First-principles data

HSE gives chromium arsenide (I4_1md, No. 109) (on the lattice of VAs) (remark: doubtful: the run may have ended in a false, metastable or unconverged electronic or spin state) a net spin moment of 0.9 μ_B/atom. When CrAs (zincblende, F-43m) is measured, the saturation moment per atom is 1.5 μB (film, 300 K, epitaxial on GaAs(001), field in plane, SQUID magnetometry).
r²SCAN gives Mn2Co21B6 (Fm-3m, No. 225) (-0.75% biaxial strain in the (001) plane) a net spin moment of 1.2 μ_B/atom.
HSE gives TbNiC2 (Amm2, No. 38) a net spin moment of 1.5 μ_B/atom.
r²SCAN predicts that Fe2Ir3 (C2/m, No. 12) (spins 120° spiral) has a net spin moment of 0.0 μ_B/atom.
r²SCAN predicts that La2Fe17 (R-3m) (+1% biaxial strain in the (0001) plane) has a net spin moment of 2.2 μ_B/atom.
BLYP predicts that ZrCo4Cu (F-43m) (spins tetrahedral) has a net spin moment of 0.0 μ_B/atom.
HISS gives SmMn2Sn2 (I4/mmm, No. 139) (on the lattice of SmMn2Ge2) a net spin moment of 2.6 μ_B/atom.
LDA predicts that Co2FeAl (Fm-3m, No. 225) (+2.4% biaxial strain in the (110) plane) has a net spin moment of 1.2 μ_B/atom. As measured, unstrained Co2FeAl (L2_1, Fm-3m) has a saturation moment per atom of 1.32 μB (4 K).
r²SCAN predicts that CoNi3Se4 (P-43m, No. 215) (-1.5% biaxial strain in the (110) plane) has a net spin moment of 0.2 μ_B/atom.
GGA-PBEsol gives CrV2Te4 (C2/m, No. 12) a net spin moment of 0.5 μ_B/atom.
r²SCAN gives Li14MnCuO9 (P3) (+3% biaxial strain in the (0001) plane, other dimensions held) (remark: doubtful: the run may have ended in a false, metastable or unconverged electronic or spin state) a net spin moment of 0.2 μ_B/atom.
LDA (VWN) gives CrFe2Ni5 (I4/mmm, No. 139) (remark: doubtful) a net spin moment of 0.6 μ_B/atom.
LDA predicts that VFeCoPd (Pmmm, No. 47) (remark: doubtful) has a net spin moment of 0.4 μ_B/atom.
AM05 predicts that VRuCoAl (P4mm) has a net spin moment of 0.2 μ_B/atom.
TM predicts that Mg6OsS6O2 (I4/mmm, No. 139) has a net spin moment of 0.1 μ_B/atom.
GGA-PBEsol predicts that FePtCu2 (I-4m2, No. 119) has a net spin moment of 0.8 μ_B/atom.